Computed values

1. monoclinic V₃Co₂ intermetallic in C2/c, at the lattice parameters of Mn₃Co₂: HSEsol average DOS within approximately ±0.2 eV of the Fermi level 0.628 states/eV per atom
2. CaAgAs in P-6m2: r²SCAN average DOS within approximately ±0.2 eV of the Fermi level 0.098 states/eV per atom
3. tetragonal Ti₂Ir₂Zn intermetallic in P4/mbm: r²SCAN average DOS within approximately ±0.2 eV of the Fermi level 0.664 states/eV per atom
4. tetragonal SrCaRu₂O₆ (strontium calcium ruthenium oxide) in P4/mmm, at the lattice parameters of SrCaSn₂O₆: WC average DOS within approximately ±0.2 eV of the Fermi level 0.441 states/eV per atom, spin polarization around the Fermi energy -5.33 %, maximum local spin moment 1.435 μB
5. tetragonal YbMn₂Sn₂ intermetallic in I4/mmm, at the lattice parameters of YbMn₂Ge₂: r²SCAN (remark: 4f moments left out) average DOS within approximately ±0.2 eV of the Fermi level 0.572 states/eV per atom, spin polarization around the Fermi energy -12.71 %, maximum local spin moment 3.378 μB
6. ZrHg2Sb in I-4m2: LDA average DOS within approximately ±0.2 eV of the Fermi level 0.517 states/eV per atom, average v_F 4.334 10⁵ m/s
7. tetragonal PdSn₆ intermetallic in P4/mmm: HSE (remark: doubtful) average DOS within approximately ±0.2 eV of the Fermi level 0.431 states/eV per atom
8. tetragonal Fe₈Ag intermetallic in I4/mmm, (001) in-plane biaxial strain of -3.6%, no out-of-plane cell relaxation: GGA-PBEsol average DOS within approximately ±0.2 eV of the Fermi level 1.126 states/eV per atom, spin polarization around the Fermi energy 14.28 %, maximum local spin moment 2.187 μB, average of the two in-plane principal stresses (tension taken as positive) -15.49 GPa
9. orthorhombic LiCoN (lithium cobalt nitride) in Pmn2₁, biaxially strained by +3% in the (010) plane: WC average DOS within approximately ±0.2 eV of the Fermi level 0.553 states/eV per atom
10. rhombohedral SnPbAs₂ (tin lead arsenide) in R3m: LDA average DOS within approximately ±0.2 eV of the Fermi level 0.452 states/eV per atom, average v_F 7.905 10⁵ m/s, G_VRH 22.21 GPa, Hill-averaged Young's modulus 59.68 GPa, elastic modulus C11 94.73 GPa, elastic modulus C12 39.11 GPa
11. TaZr2C2 in P63/mmc: LDA average DOS within approximately ±0.2 eV of the Fermi level 0.433 states/eV per atom
12. tetragonal Nb₅MoMn₄ intermetallic in P4/mmm: GGA-PBEsol average DOS within approximately ±0.2 eV of the Fermi level 0.624 states/eV per atom
13. tetragonal Au₈Li intermetallic in I4/mmm: HSE average DOS within approximately ±0.2 eV of the Fermi level 0.239 states/eV per atom
14. orthorhombic VB₄ (vanadium boride) in Immm, at the lattice parameters of NbB₄: SCAN average DOS within approximately ±0.2 eV of the Fermi level 0.373 states/eV per atom
15. Pt3Se4Te2 in Cm, at 4.5 GPa: LDA average DOS within approximately ±0.2 eV of the Fermi level 0.337 states/eV per atom
16. CrRuPd6 in P4/mmm: HSE03 average DOS within approximately ±0.2 eV of the Fermi level 0.698 states/eV per atom, spin polarization around the Fermi energy 5.28 %, maximum local spin moment 3.680 μB
17. monoclinic LuLa₃Te₂SeS in Pm: LDA average DOS within approximately ±0.2 eV of the Fermi level 0.420 states/eV per atom
18. SrAgAl3Ga3 in P4mm, -1.5% biaxial strain in the (100) plane, other dimensions held: HSE average DOS within approximately ±0.2 eV of the Fermi level 0.237 states/eV per atom, strain-induced change in total energy 4.559 meV/atom, average of the two in-plane principal stresses (tension taken as positive) -2.473 GPa
19. trigonal Au₇Ni₂ intermetallic in P3̄1m: LDA (VWN) (remark: doubtful: the average over energy may be far from the value at the Fermi level itself, and can even change the other way) average DOS within approximately ±0.2 eV of the Fermi level 0.621 states/eV per atom
20. rhombohedral PtAs₂O₂ in R3̄m: LDA (remark: doubtful) average DOS within approximately ±0.2 eV of the Fermi level 0.338 states/eV per atom
21. hexagonal NbSi₂ (niobium disilicide) in P6/mmm: r²SCAN (remark: doubtful) average DOS within approximately ±0.2 eV of the Fermi level 0.591 states/eV per atom, average v_F 6.740 10⁵ m/s
22. trigonal NbCr₃Al₂C₂ (niobium chromium aluminum carbide) in P3m1, biaxially strained by -1% in the (0001) plane: PBEsol+SOC (remark: doubtful: the average over energy may be far from the value at the Fermi level itself, and can even change the other way) average DOS within approximately ±0.2 eV of the Fermi level 0.710 states/eV per atom
23. cubic CrRuFeAl intermetallic in F4̄3m: GGA-PBEsol average DOS within approximately ±0.2 eV of the Fermi level 0.854 states/eV per atom, average v_F 1.433 10⁵ m/s, spin polarization around the Fermi energy 87.91 %, maximum local spin moment 1.060 μB
24. rock salt scandium monoselenide, (111) in-plane biaxial strain of -4.5%, no out-of-plane cell relaxation: rSCAN average DOS within approximately ±0.2 eV of the Fermi level 0.522 states/eV per atom, average v_F 7.206 10⁵ m/s, strain-induced change in total energy 55.68 meV/atom, average of the two in-plane principal stresses (tension taken as positive) -10.60 GPa
25. rock salt mercury oxide, pressure: 16 GPa: HSE average DOS within approximately ±0.2 eV of the Fermi level 0.232 states/eV per atom, average v_F 3.533 10⁵ m/s
26. orthorhombic Ti₃VN₄ (titanium vanadium nitride) in Cmmm, (001) in-plane biaxial strain of -2.25%, no out-of-plane cell relaxation: LDA average DOS within approximately ±0.2 eV of the Fermi level 0.455 states/eV per atom
27. orthorhombic MgSc₃O (magnesium scandium oxide) in Cmmm: GGA-PBEsol average DOS within approximately ±0.2 eV of the Fermi level 0.632 states/eV per atom
28. tetragonal Ba₅AgZn₄ intermetallic in P4/mmm: GGA-PBEsol average DOS within approximately ±0.2 eV of the Fermi level 0.883 states/eV per atom, G_VRH 14.95 GPa, Hill-averaged Young's modulus 37.42 GPa, elastic modulus C11 39.85 GPa, elastic modulus C12 16.53 GPa, elastic modulus C13 18.75 GPa
29. cubic W (tungsten) in Fd3̄m: MS2 average DOS within approximately ±0.2 eV of the Fermi level 1.402 states/eV per atom
30. rhombohedral EuCa₆ intermetallic in R3̄, biaxially strained by +2.4% in the (0001) plane: HSE (remark: doubtful: the average over energy may be far from the value at the Fermi level itself, and can even change the other way) average DOS within approximately ±0.2 eV of the Fermi level 1.003 states/eV per atom
31. Ag2HgSiSe3Te in Cm, +1.5% biaxial strain in the (010) plane: LDA average DOS within approximately ±0.2 eV of the Fermi level 0.066 states/eV per atom
32. orthorhombic TiSe (titanium monoselenide) in Pnma: r²SCAN average DOS within approximately ±0.2 eV of the Fermi level 0.523 states/eV per atom